Computed values

With PBEsol, we obtain for monoclinic Li2CdPbO4 in P2/m (remark: doubtful: it relaxed to a cell whose proportions differ from the given one's by over 8%) an elastic Debye temperature of 322.9 K. Calculations on orthorhombic Ti5CrMn6 in Immm with r2SCAN yield a density of 6.818 g/cm³, a mean distance to the nearest neighbour of 2.494 Å, a lattice constant a of 4.153 Å, a lattice constant b of 5.870 Å, a lattice constant c of 12.41 Å and a mean distance from the Ti site to its 8 nearest neighbours of 2.551 Å. With HSE06+D3, we obtain for monoclinic Al2SeSCl2 in Pm (uniaxial [010] strain of -1.2%) a volume of 25.2 Å³/atom. Calculations on tetragonal Cr2NiPt5 in I4/mmm with r2SCAN+rVV10 yield a magnetic moment of 0.90 μB/atom. With PBEsol, we obtain for CoCN2 in P63/mmc a formation energy of 0.19 eV/atom. With r2SCAN+rVV10, we obtain for trigonal GeIn4STe6 in P-3m1 (at the lattice parameters of GeSb4STe6) a mean distance to the nearest neighbour of 2.895 Å and a mean distance from the In site to its 6 nearest neighbours of 2.968 Å. Calculations on orthorhombic MnFePdNi in Pmmm (at a pressure of 3 GPa) with PBEsol yield a density of states within about 0.4 eV of the Fermi level of 0.906 states/eV per atom and a largest spin moment on one atom of 3.122 μB. With HSE06, we obtain for tetragonal CoIn2Ni2 in I4mm a magnetic moment of 0.39 μB/atom. Calculations on orthorhombic ZrTa4Mo in Amm2 ((010) in-plane biaxial strain of +3%) with LAK yield a theoretical band gap of 0.00 eV. With HSE06+D3, we obtain for tetragonal CS2 in P4_2/mnm ((001) in-plane biaxial strain of +2.25%) a volume of 31.7 Å³/atom. Calculations on trigonal In2Al6P5As3 in P3m1 with HSE06 yield a theoretical band gap of 1.55 eV. Calculations on CF-type CaAl2O4 ((001) in-plane biaxial strain of -3%) with r2SCAN yield a theoretical smallest direct gap of 5.181 eV.